Simulation summary

the reaction NH3* → NH2* + H* on Ru(10-15) precovered with 2.2 tmm per nm², 1.35 nm² cell, tmm: trimethylenemethane by harmonic transition-state theory on rev-vdW-DF2 (remark: this method missed its lab check on clean surfaces' barriers; the layer rearranges into a lower form than its reference; the layer has a lower arrangement that the search missed; counts from the reactant's rearranged layer; the top may be too high, as its layer is in a higher form than the reactant's; the search may have missed a lower arrangement of the layer) => log10 of the forward rate constant in s⁻¹ (200 °C) 4.7, log10 of the forward rate constant in s⁻¹ (300 °C) 6.1, log10 of the forward rate constant in s⁻¹ (400 °C) 7.1